Formula, Space group, Method, Magnetization M [μB per atom]
Cl2F2Pu, Cmmm, r2SCAN+rVV10, 0.80
F5Fe2LiO, Pc, r2SCAN+U, 0.00
MoO6PaSc, P-31c, r²SCAN, 0.22
As4Fe4HfTi2, Pm, r²SCAN, 0.00
Ag2O4Ru, Pnma, r²SCAN, 0.00
MnO12Rb2U3, R-3m, r2SCAN+U, 0.00
TaTe2, P63/mmc, r2SCAN+rVV10, 0.00
Co2MgTi, P4/mmm, r²SCAN, 0.00
C6H10Cu2N20, P21/c, r2SCAN+rVV10, 0.00
InLa2Si, Amm2, r²SCAN, 0.26
BaCuV2O7, Pnma, r²SCAN, 0.09
AgMnPd2, P4/mmm, r²SCAN, 1.15
Ge4La2V3, P21/c, r²SCAN, 0.00
Ag2CeI6K, R-3, r2SCAN+U, 0.10
AlSr6Zn2, Immm, r²SCAN, 0.01
Cu2Mn3O8Se2Sr4, I4/mmm, r²SCAN, 0.59
CoY2Zr, Pnma, r²SCAN, 0.08
F10NaSr4, C2/m, r²SCAN, 0.07
Ba8GaIn2, C2/m, r²SCAN, 0.10
poitevinite (CuSO4·H2O), -, r2SCAN+U, 0.00
K3UCl7, Cm, r2SCAN+U, 0.18
V3Ni4Pt, I4/mmm, r²SCAN, 0.00
Mg4Pd5Ti, P4/mmm, r²SCAN, 0.00
AuGeF6, P-1, r2SCAN+rVV10, 0.00